Relaxed structures from a DFT study of these cases:
- an O vacancy with added F near the interface of orthorhombic HfO2(100) on amorphous SiO2
- an O vacancy near the interface of orthorhombic HfO2(100) on amorphous SiO2

They can include metastable forms and reference structures, such as a clean host or a free molecule. Learned potentials proposed many of the starting structures, and made any amorphous part.

A periodic cell (FHf50O174Si37, charge -1), relaxed in r2SCAN:
262
Lattice="11.2608 0 0 0.0512 11.2991 0 0 0 25.829" pbc="T T T"
O 11.129 10.233 0.029
O 6.67 1.09 0.144
O 2.865 6.017 0.125
O 4.917 7.659 0.229
O 9.24 1.886 0.269
O 0.339 6.754 0.289
O 7.232 8.849 0.305
O 4.844 4.145 0.417
O 2.421 10.915 0.365
Hf 2.392 1.833 0.943
Hf 9.064 4.097 0.925
Hf 1.086 4.948 0.932
Hf 3.526 9.292 1.065
Hf 11.239 8.567 1.156
Hf 6.787 10.703 1.248
Hf 5.861 2.789 1.341
Hf 4.598 5.88 1.271
Hf 10.403 0.613 1.425
Hf 8.197 7.361 1.382
O 8.736 10.704 1.748
O 4.21 1.591 1.792
O 10.857 3.667 1.82
O 6.545 6.172 1.85
O 1.837 8.412 1.874
O 0.93 1.081 2.446
O 7.658 3.312 2.402
O 2.006 3.384 2.429
O 5.311 10.043 2.392
O 9.888 7.892 2.525
O 3.195 5.557 2.637
O 8.853 5.574 2.556
O 4.135 7.874 2.639
O 6.449 1.011 2.721
O 10.982 10.181 2.658
O 0.707 6.097 2.929
O 5.28 3.983 3.033
O 7.481 8.588 3.006
O 3.004 10.666 3.01
O 9.749 1.615 3.108
Hf 4.58 0.505 3.598
Hf 0.252 2.834 3.599
Hf 7.022 5.09 3.624
Hf 2.402 7.291 3.599
Hf 9.225 9.649 3.695
Hf 5.626 8.547 3.95
Hf 7.904 1.804 4.006
Hf 3.409 4.052 4.002
Hf 10.256 6.269 3.998
Hf 1.244 10.83 3.964
O 3.467 1.954 4.452
O 10.282 4.209 4.502
O 5.782 6.481 4.462
O 1.231 8.737 4.486
O 8.049 11.041 4.514
O 0.49 1.279 5.008
O 7.254 3.552 5.039
O 9.519 8.065 5.03
O 5.031 10.306 5.007
O 2.723 5.797 5.097
O 1.653 3.531 5.204
O 8.418 5.799 5.186
O 3.91 8.042 5.234
O 10.658 10.331 5.239
O 6.135 1.287 5.3
O 4.631 4.236 5.718
O 0.156 6.496 5.715
O 6.899 8.778 5.681
O 2.438 11.033 5.708
O 9.104 2.01 5.751
Hf 0.058 8.592 6.247
Hf 2.279 1.789 6.26
Hf 9.051 4.066 6.273
Hf 4.538 6.316 6.26
Hf 6.808 10.846 6.263
Hf 10.307 0.622 6.594
Hf 5.818 2.862 6.647
Hf 1.344 5.104 6.644
Hf 8.071 7.389 6.576
Hf 3.623 9.632 6.596
O 10.881 3.941 7.147
O 6.381 6.188 7.094
O 1.896 8.505 7.116
O 8.624 10.77 7.146
O 4.096 1.716 7.168
O 0.817 1.12 7.572
O 9.85 7.918 7.615
O 5.38 10.192 7.632
O 7.595 3.415 7.694
O 3.131 5.631 7.673
O 8.732 5.653 7.808
O 4.25 7.932 7.834
O 10.982 10.162 7.795
O 6.486 1.144 7.939
O 1.971 3.365 7.903
O 0.75 6.222 8.336
O 7.483 8.508 8.324
O 9.723 1.72 8.413
O 5.221 3.92 8.414
O 3.053 10.76 8.363
Hf 4.711 0.633 8.936
Hf 0.169 2.866 8.926
Hf 6.905 5.186 8.891
Hf 2.486 7.392 8.862
Hf 9.171 9.694 8.856
Hf 1.205 10.774 9.13
Hf 10.153 6.387 9.163
Hf 7.885 1.907 9.33
Hf 3.397 4.015 9.338
Hf 5.664 8.659 9.278
O 1.187 8.716 9.634
O 5.653 6.559 9.666
O 10.246 4.314 9.794
O 8.2 11.196 9.92
O 3.494 1.938 9.959
O 0.614 1.211 10.08
O 2.7 5.808 10.237
O 9.542 8.129 10.205
O 5.12 10.423 10.223
O 10.643 10.337 10.329
O 7.253 3.69 10.381
O 8.357 5.943 10.368
O 3.851 8.16 10.513
O 6.135 1.441 10.595
O 1.579 3.524 10.593
O 6.947 8.902 10.946
O 4.612 4.279 11.035
O 11.237 6.527 10.999
O 9.09 2.183 11.134
O 2.224 10.797 11.102
Hf 4.42 6.374 11.429
Hf 0.106 8.628 11.415
Hf 2.149 1.543 11.493
Hf 8.989 4.251 11.474
Hf 6.683 10.914 11.643
Hf 9.944 0.401 11.662
Hf 1.213 5.251 11.847
Hf 8.188 7.52 11.823
Hf 5.875 3.033 12.103
O 6.338 6.318 12.134
O 1.796 8.19 12.272
Hf 3.308 9.466 12.308
O 10.806 3.972 12.463
O 8.422 11.021 12.546
O 0.281 1.47 12.578
O 2.986 5.799 12.821
O 3.456 0.977 12.916
O 9.853 8.148 12.851
O 10.955 10.273 12.903
O 8.746 5.771 12.958
O 5.153 10.329 13.049
O 6.059 1.245 13.107
O 1.873 3.275 13.238
O 7.454 3.769 13.195
O 4.589 7.702 13.158
Si 0.254 2.859 13.394
O 7.26 8.221 13.523
O 4.519 3.42 13.554
Si 6.072 7.175 13.558
Si 4.762 0.483 13.763
O 0.778 5.838 13.763
Si 10.293 9.246 13.995
Si 7.811 5.107 14.143
O 2.681 9.836 14.168
Si 2.254 6.118 14.322
Si 3.145 3.496 14.367
O 6.463 5.955 14.596
O 10.883 2.672 14.806
O 0.292 8.679 14.811
O 9.148 9.582 15.075
O 2.873 4.873 15.16
O 2.511 7.435 15.204
Si 1.846 8.928 15.205
O 4.7 0.608 15.384
O 2.84 2.306 15.408
O 8.709 4.952 15.461
O 0.291 0.337 15.928
Si 10.98 1.836 16.211
Si 4.035 1.769 16.356
O 5.016 3.051 16.548
O 9.378 7.337 16.451
Si 9.123 8.942 16.584
Si 9.393 5.739 16.724
O 1.733 9.592 16.698
O 9.525 1.742 16.79
O 10.857 5.115 17.016
O 0.724 2.743 17.115
Si 0.462 10.53 17.125
O 7.475 2.865 17.268
O 7.694 9.213 17.334
O 10.372 9.641 17.358
O 3.509 1.319 17.835
Si 6.055 3.374 17.774
Si 11.253 3.872 18.021
O 8.618 5.425 18.09
Si 8.707 2.257 18.209
O 6.08 4.939 18.233
O 0.604 0.127 18.472
O 8.472 0.674 18.683
O 10.014 3.167 18.738
Si 7.074 8.868 18.816
O 5.457 2.517 19.009
Si 7.315 5.704 18.974
O 7.188 7.292 18.988
O 1.005 4.398 19.156
O 5.495 9.107 19.216
Si 4.102 1.736 19.314
F 7.914 2.814 19.604
O 1.52 6.924 19.666
O 0.854 9.396 19.881
O 7.926 9.712 19.896
Si 0.389 10.92 19.985
Si 8.614 11.174 20.05
O 4.432 0.39 20.127
Si 1.36 5.443 20.296
O 3.256 2.628 20.409
O 7.495 5.282 20.518
O 10.143 10.957 20.488
Si 1.694 8.247 20.573
O 3.232 8.723 20.639
Si 4.842 8.813 20.683
O 2.786 5.115 20.962
O 1.175 0.472 21.066
O 5.198 4.207 21.175
O 7.904 0.661 21.287
Si 3.663 3.857 21.418
O 5.383 7.44 21.363
O 0.29 5.516 21.533
Si 4.686 0.175 21.716
Si 6.667 4.586 21.7
O 5.275 9.958 21.761
O 1 7.98 22.027
O 7.402 3.257 22.235
Si 7.255 1.657 22.33
O 5.683 1.257 22.388
O 3.315 0.304 22.524
Si 1.752 0.641 22.547
Si 0.458 6.609 22.727
O 6.46 5.654 22.919
Si 5.526 6.973 22.905
O 3.464 3.665 23.033
O 1.477 2.127 23.138
O 4.092 6.74 23.609
O 10.359 6.693 23.605
O 1.166 10.895 23.631
O 8.015 1.344 23.749
O 1.62 6.233 23.779
O 6.253 8.149 23.782
Si 2.585 2.847 24.116
Si 2.813 6.964 24.605
O 3.368 1.749 24.988
O 2.628 8.485 25.134
Si 7.868 1.911 25.22
Si 10.147 6.408 25.204
Si 5.876 8.671 25.238
Si 1.111 11.073 25.216
O 1.893 3.572 25.467
O 10.637 4.76 25.485
O 7.397 3.417 25.592
O 5.197 10.1 25.595
O 0.571 1.244 25.751
O 8.599 5.869 25.776
O 9.639 7.958 25.793

A periodic cell (FHf50O174Si37, charge -1), relaxed in r2SCAN:
262
Lattice="11.2608 0 0 0.0512 11.2991 0 0 0 25.829" pbc="T T T"
O 9.651 7.988 0.035
O 6.72 1.079 0.116
O 11.178 10.215 0.068
O 2.875 5.998 0.169
O 4.954 7.628 0.232
O 9.277 1.911 0.298
O 0.346 6.764 0.338
O 7.245 8.844 0.269
O 4.85 4.129 0.427
O 2.468 10.914 0.446
Hf 1.092 4.941 0.926
Hf 2.414 1.843 0.953
Hf 9.075 4.128 0.953
Hf 3.566 9.276 1.092
Hf 11.257 8.569 1.221
Hf 6.807 10.695 1.241
Hf 4.622 5.861 1.296
Hf 10.425 0.613 1.441
Hf 5.887 2.787 1.356
Hf 8.198 7.384 1.414
O 8.755 10.702 1.747
O 4.232 1.591 1.79
O 10.868 3.686 1.833
O 6.563 6.168 1.87
O 1.865 8.419 1.898
O 7.679 3.321 2.421
O 2.022 3.402 2.419
O 5.325 10.055 2.395
O 0.952 1.092 2.461
O 8.867 5.587 2.573
O 4.161 7.876 2.648
O 9.89 7.9 2.574
O 6.475 1.016 2.71
O 3.23 5.57 2.678
O 10.993 10.194 2.688
O 5.296 3.983 3.037
O 0.726 6.108 2.954
O 7.48 8.617 3.003
O 9.768 1.617 3.12
O 3.027 10.667 3.061
Hf 4.602 0.515 3.609
Hf 0.267 2.842 3.61
Hf 7.036 5.096 3.647
Hf 2.421 7.298 3.621
Hf 9.237 9.66 3.723
Hf 7.92 1.81 4.017
Hf 3.421 4.057 4.023
Hf 10.273 6.275 4.021
Hf 5.635 8.559 3.967
Hf 1.263 10.838 3.989
O 3.472 1.957 4.458
O 10.292 4.21 4.514
O 5.797 6.493 4.475
O 1.234 8.742 4.502
O 8.053 11.052 4.522
O 0.498 1.29 5.026
O 5.04 10.316 5.022
O 7.263 3.555 5.053
O 2.729 5.804 5.122
O 9.522 8.075 5.055
O 1.664 3.538 5.21
O 8.431 5.802 5.199
O 3.916 8.05 5.238
O 6.137 1.295 5.294
O 10.665 10.34 5.257
O 4.644 4.242 5.725
O 0.16 6.502 5.735
O 6.909 8.786 5.689
O 2.436 11.04 5.738
O 9.11 2.012 5.763
Hf 2.283 1.795 6.277
Hf 9.059 4.07 6.289
Hf 4.545 6.325 6.275
Hf 0.063 8.6 6.267
Hf 6.814 10.857 6.276
Hf 10.315 0.628 6.613
Hf 8.077 7.394 6.59
Hf 3.629 9.638 6.611
Hf 5.827 2.864 6.658
Hf 1.351 5.11 6.662
O 6.39 6.186 7.098
O 1.905 8.505 7.123
O 4.1 1.719 7.178
O 10.887 3.943 7.162
O 8.632 10.772 7.152
O 0.826 1.127 7.599
O 9.857 7.921 7.63
O 5.387 10.196 7.644
O 7.601 3.418 7.703
O 3.141 5.632 7.686
O 8.739 5.654 7.818
O 4.257 7.934 7.829
O 10.988 10.168 7.807
O 6.491 1.147 7.934
O 1.975 3.369 7.913
O 0.755 6.223 8.348
O 7.486 8.506 8.328
O 9.728 1.726 8.424
O 5.226 3.916 8.423
O 3.057 10.758 8.376
Hf 4.716 0.635 8.948
Hf 0.172 2.871 8.945
Hf 6.91 5.191 8.903
Hf 2.49 7.399 8.869
Hf 9.174 9.695 8.867
Hf 1.208 10.782 9.149
Hf 10.157 6.39 9.178
Hf 7.888 1.912 9.336
Hf 3.403 4.015 9.344
Hf 5.666 8.659 9.284
O 1.185 8.723 9.636
O 5.646 6.557 9.659
O 10.258 4.317 9.822
O 8.189 11.198 9.909
O 3.488 1.934 9.972
O 0.59 1.215 10.117
O 2.695 5.806 10.237
O 9.544 8.132 10.213
O 5.112 10.422 10.236
O 10.64 10.339 10.336
O 7.255 3.694 10.386
O 8.361 5.944 10.377
O 3.847 8.16 10.494
O 6.131 1.443 10.58
O 1.58 3.515 10.603
O 6.956 8.909 10.938
O 4.609 4.281 11.041
O 11.238 6.535 11.007
O 9.084 2.185 11.143
O 2.221 10.809 11.106
Hf 4.406 6.378 11.43
Hf 0.111 8.632 11.425
Hf 2.144 1.55 11.512
Hf 8.983 4.256 11.501
Hf 6.705 10.914 11.632
Hf 9.97 0.414 11.67
Hf 1.212 5.25 11.841
Hf 8.193 7.527 11.835
Hf 5.874 3.034 12.091
O 6.33 6.356 12.111
O 1.811 8.197 12.257
Hf 3.326 9.473 12.3
O 10.79 3.958 12.516
O 8.442 11.022 12.537
O 0.27 1.478 12.634
O 2.994 5.773 12.824
O 3.466 0.965 12.923
O 9.852 8.164 12.862
O 10.976 10.278 12.902
O 8.722 5.784 12.965
O 5.177 10.332 13.048
O 6.087 1.244 13.085
O 4.575 7.733 13.124
O 1.894 3.253 13.242
O 7.429 3.788 13.179
Si 0.275 2.873 13.446
Si 6.055 7.203 13.54
O 7.25 8.243 13.523
O 4.523 3.377 13.567
Si 4.792 0.488 13.743
O 0.776 5.839 13.719
Si 10.304 9.262 14.001
Si 7.771 5.128 14.154
O 2.699 9.829 14.157
Si 2.234 6.077 14.33
Si 3.152 3.475 14.379
O 6.397 5.968 14.561
O 0.308 8.683 14.801
O 11.069 2.692 14.927
O 9.178 9.666 15.079
O 2.874 4.846 15.163
O 2.548 7.406 15.158
Si 1.875 8.88 15.167
O 4.771 0.644 15.366
O 2.854 2.303 15.464
O 8.598 4.938 15.483
O 0.433 0.313 15.99
Si 4.117 1.796 16.337
Si 11.069 1.782 16.255
O 9.261 7.377 16.354
O 5.056 3.128 16.476
O 11.047 5.274 16.534
O 9.522 1.505 16.623
Si 9.592 5.755 16.588
Si 9.14 8.955 16.567
O 1.81 9.487 16.681
Si 0.574 10.435 17.129
O 7.495 2.967 17.244
O 10.415 9.651 17.34
O 7.738 9.278 17.382
O 0.552 2.559 17.453
Si 6.074 3.571 17.658
O 3.743 1.341 17.855
Si 8.641 2.047 17.851
O 6.223 5.146 17.981
O 8.842 5.466 18.045
O 0.924 11.222 18.507
O 7.96 0.803 18.624
Si 11.196 3.157 18.813
Si 7.498 5.761 18.834
Si 7.098 8.884 18.837
O 9.605 2.87 18.86
O 5.576 2.8 18.995
O 7.38 7.336 19.109
O 0.395 4.63 19.191
O 5.489 9.028 19.165
Si 4.333 1.822 19.308
O 1.494 6.929 19.709
O 7.832 9.829 19.939
Si 8.416 0.01 19.952
F 0.523 2.301 20.014
O 0.469 9.246 20.01
Si 0.323 10.841 19.957
O 10.053 11.25 20.049
O 4.851 0.54 20.126
O 7.467 5.061 20.3
Si 1.113 5.487 20.312
O 3.356 2.574 20.37
O 3.102 8.894 20.433
Si 1.605 8.277 20.575
Si 4.718 8.818 20.59
O 2.499 4.918 20.88
O 5.035 4.41 21.143
O 1.05 0.158 21.208
O 7.954 0.854 21.232
O 5.135 7.432 21.324
Si 3.557 3.847 21.382
Si 6.571 4.638 21.563
O 0.147 5.65 21.613
Si 4.77 0.178 21.71
O 5.187 9.915 21.697
O 7.21 3.277 22.146
O 1.153 8.003 22.121
O 3.335 0.399 22.355
Si 7.258 1.695 22.38
Si 1.759 0.557 22.566
O 5.775 1.091 22.585
O 6.517 5.769 22.736
Si 0.474 6.687 22.808
Si 5.463 6.995 22.85
O 3.399 3.621 22.992
O 1.43 2.048 23.124
O 4.104 6.642 23.645
O 8.133 1.484 23.736
O 10.381 6.827 23.68
O 6.177 8.182 23.727
O 1.336 10.811 23.719
O 1.616 6.206 23.839
Si 2.53 2.804 24.092
Si 2.834 6.933 24.641
O 3.335 1.72 24.964
Si 7.917 1.94 25.242
O 2.68 8.461 25.153
Si 5.875 8.66 25.221
Si 10.154 6.449 25.253
Si 1.177 11.045 25.281
O 1.873 3.558 25.443
O 10.636 4.789 25.489
O 7.415 3.433 25.622
O 5.201 10.087 25.602
O 0.602 1.22 25.767
O 8.604 5.899 25.796

A periodic cell (FHf50O174Si37, charge -1), relaxed in r2SCAN:
262
Lattice="11.2608 0 0 0.0512 11.2991 0 0 0 25.829" pbc="T T T"
O 11.14 10.219 0.031
O 6.696 1.073 0.118
O 2.89 5.993 0.118
O 4.954 7.641 0.232
O 9.258 1.867 0.254
O 0.367 6.747 0.277
O 7.255 8.847 0.294
O 4.875 4.136 0.398
O 2.43 10.884 0.372
Hf 9.08 4.082 0.913
Hf 2.397 1.815 0.959
Hf 1.107 4.949 0.952
Hf 3.542 9.256 1.035
Hf 11.246 8.553 1.153
Hf 6.793 10.695 1.241
Hf 5.884 2.774 1.319
Hf 4.614 5.857 1.271
Hf 10.41 0.599 1.423
Hf 8.209 7.348 1.367
O 8.742 10.693 1.749
O 4.225 1.591 1.79
O 10.867 3.661 1.828
O 6.561 6.162 1.843
O 1.848 8.401 1.862
O 7.663 3.307 2.391
O 5.316 10.041 2.392
O 0.929 1.072 2.456
O 2.011 3.368 2.452
O 9.888 7.886 2.519
O 3.182 5.548 2.621
O 8.863 5.564 2.553
O 4.145 7.863 2.634
O 6.461 1.007 2.711
O 10.988 10.17 2.66
O 0.707 6.099 2.931
O 5.279 3.994 3.013
O 7.484 8.578 3
O 3.007 10.675 3.029
O 9.751 1.608 3.107
Hf 4.585 0.503 3.594
Hf 0.252 2.828 3.604
Hf 7.028 5.087 3.615
Hf 2.408 7.29 3.593
Hf 9.224 9.645 3.688
Hf 5.631 8.547 3.943
Hf 7.908 1.799 4.002
Hf 3.413 4.048 3.998
Hf 10.255 6.267 3.996
Hf 1.247 10.826 3.967
O 3.476 1.953 4.461
O 10.287 4.208 4.509
O 5.785 6.479 4.458
O 1.235 8.732 4.485
O 8.048 11.037 4.512
O 0.49 1.278 5.02
O 7.257 3.549 5.032
O 9.521 8.062 5.027
O 5.033 10.306 5.009
O 2.727 5.795 5.091
O 1.659 3.529 5.216
O 8.419 5.798 5.187
O 3.913 8.043 5.232
O 10.657 10.329 5.242
O 6.137 1.287 5.3
O 4.637 4.238 5.717
O 0.156 6.495 5.718
O 6.902 8.779 5.68
O 2.432 11.034 5.722
O 9.107 2.009 5.753
Hf 0.059 8.592 6.246
Hf 2.279 1.787 6.265
Hf 9.052 4.065 6.271
Hf 4.539 6.316 6.255
Hf 6.807 10.845 6.261
Hf 10.311 0.622 6.596
Hf 5.818 2.862 6.646
Hf 1.344 5.106 6.644
Hf 8.072 7.389 6.572
Hf 3.623 9.632 6.596
O 6.381 6.192 7.094
O 1.896 8.503 7.116
O 8.624 10.777 7.145
O 4.091 1.724 7.177
O 10.878 3.945 7.156
O 0.818 1.128 7.594
O 9.847 7.925 7.613
O 5.377 10.197 7.634
O 7.59 3.42 7.693
O 3.129 5.635 7.671
O 8.734 5.655 7.809
O 4.249 7.936 7.835
O 10.986 10.167 7.799
O 6.478 1.15 7.943
O 1.964 3.373 7.923
O 0.748 6.231 8.339
O 7.481 8.512 8.323
O 9.72 1.729 8.416
O 5.216 3.925 8.421
O 3.048 10.762 8.37
Hf 4.701 0.638 8.941
Hf 0.162 2.87 8.935
Hf 6.902 5.193 8.89
Hf 2.483 7.398 8.861
Hf 9.166 9.703 8.854
Hf 1.201 10.79 9.141
Hf 10.152 6.398 9.161
Hf 7.878 1.913 9.328
Hf 3.395 4.019 9.343
Hf 5.662 8.667 9.275
O 1.191 8.731 9.64
O 5.65 6.564 9.669
O 10.258 4.328 9.807
O 8.185 11.205 9.907
O 3.481 1.941 9.971
O 0.586 1.221 10.117
O 2.695 5.813 10.238
O 9.543 8.137 10.202
O 5.117 10.43 10.227
O 10.635 10.346 10.327
O 7.25 3.7 10.385
O 8.355 5.952 10.364
O 3.848 8.166 10.514
O 6.128 1.452 10.603
O 1.578 3.529 10.628
O 6.947 8.917 10.944
O 4.604 4.285 11.047
O 11.233 6.538 11.007
O 9.095 2.201 11.126
O 2.228 10.82 11.117
Hf 4.416 6.383 11.429
Hf 0.101 8.64 11.415
Hf 2.138 1.564 11.518
Hf 8.991 4.261 11.47
Hf 6.685 10.927 11.643
Hf 9.965 0.428 11.658
Hf 8.186 7.536 11.817
Hf 1.202 5.261 11.86
Hf 5.868 3.043 12.105
O 6.334 6.335 12.136
O 1.789 8.203 12.278
Hf 3.306 9.472 12.306
O 10.795 3.983 12.508
O 8.43 11.054 12.531
O 0.268 1.497 12.64
O 2.977 5.818 12.821
O 9.84 8.181 12.849
O 3.452 1.032 12.943
O 8.745 5.791 12.945
O 10.961 10.297 12.888
O 5.139 10.356 13.046
O 6.06 1.262 13.118
O 7.452 3.782 13.187
O 4.585 7.718 13.16
O 1.869 3.292 13.305
Si 0.25 2.888 13.456
O 7.255 8.246 13.518
O 4.527 3.447 13.584
Si 6.071 7.197 13.558
Si 4.758 0.506 13.768
O 0.775 5.859 13.776
Si 10.28 9.289 13.986
Si 7.806 5.124 14.12
O 2.676 9.873 14.16
Si 2.252 6.157 14.323
Si 3.159 3.537 14.405
O 6.472 5.977 14.594
O 0.283 8.728 14.798
O 10.911 2.738 14.897
O 9.138 9.675 15.053
O 2.89 4.93 15.174
O 2.5 7.479 15.197
Si 1.834 8.97 15.197
O 4.703 0.633 15.39
O 8.72 4.931 15.426
O 2.889 2.403 15.523
O 0.269 0.399 16.002
Si 10.805 1.824 16.243
O 9.447 7.391 16.228
Si 4.119 1.804 16.392
O 9.251 1.532 16.505
Si 9.109 8.96 16.537
O 5.199 3.018 16.551
Si 9.39 5.83 16.622
O 1.718 9.627 16.691
O 10.85 5.217 16.988
Si 0.452 10.544 17.164
O 7.686 9.063 17.312
O 10.335 9.674 17.343
O 0.239 2.712 17.398
O 7.593 3.045 17.638
Si 6.074 3.504 17.837
O 3.611 1.41 17.888
Si 8.389 1.655 17.888
O 8.556 5.675 17.962
Si 11.224 4.116 18.125
O 6.053 5.098 18.134
O 7.479 0.397 18.341
O 0.6 0.103 18.515
Si 7.297 5.823 18.927
Si 7.078 8.947 18.854
O 1.226 4.535 19.025
O 5.485 2.716 19.109
O 9.331 1.531 19.181
F 10.056 4.006 19.167
O 7.168 7.373 19.212
O 5.471 9.161 19.21
Si 4.174 1.827 19.377
O 1.622 7.016 19.672
Si 8.487 0.114 19.808
O 7.931 9.827 19.859
O 0.779 9.418 19.956
Si 0.248 10.933 20.023
O 4.559 0.494 20.166
Si 1.466 5.528 20.265
O 7.51 5.089 20.35
O 9.991 10.872 20.433
O 3.268 2.677 20.453
Si 1.709 8.332 20.608
O 3.22 8.88 20.66
Si 4.835 8.893 20.684
O 2.847 5.178 20.996
O 1.03 0.506 21.107
O 7.742 0.805 21.103
O 5.203 4.249 21.266
O 5.312 7.489 21.356
Si 3.67 3.896 21.477
O 0.345 5.551 21.462
Si 6.713 4.602 21.658
Si 4.71 0.227 21.76
O 5.284 10.006 21.792
O 1.062 7.985 22.069
O 7.43 3.275 22.212
Si 7.247 1.672 22.31
O 3.278 0.358 22.457
Si 1.708 0.659 22.538
O 5.676 1.286 22.517
Si 0.505 6.595 22.708
O 6.598 5.754 22.805
Si 5.559 6.996 22.869
O 3.437 3.68 23.077
O 1.446 2.135 23.169
O 4.168 6.66 23.627
O 10.405 6.652 23.59
O 1.188 10.888 23.639
O 8.063 1.342 23.703
O 1.666 6.187 23.756
O 6.26 8.172 23.765
Si 2.566 2.832 24.14
Si 2.861 6.917 24.581
O 3.354 1.724 24.995
O 2.685 8.444 25.104
Si 7.896 1.891 25.184
Si 10.176 6.389 25.191
Si 5.896 8.663 25.23
Si 1.125 11.059 25.219
O 1.901 3.551 25.508
O 10.662 4.747 25.493
O 7.422 3.396 25.569
O 5.208 10.087 25.597
O 0.584 1.225 25.765
O 8.62 5.853 25.766
O 9.66 7.937 25.779
